ordered W₀.₈Mo₀.₂N (P6̄m2, no. 187), under biaxial strain of +2% in the (0001) plane, other dimensions fixed; PBEsol; mean distance to the nearest neighbour 2.194 Å; shortest distance from N to its first shell of neighbours 2.165 Å; longest distance from N to its first shell of neighbours 2.242 Å
TiHfN (Cmmm, no. 65), +3.6% strain along the [001] axis, no transverse cell relaxation; PBEsol; mean distance to the nearest neighbour 2.129 Å; shortest distance from Ti to its first shell of neighbours 2.095 Å; longest distance from Ti to its first shell of neighbours 2.127 Å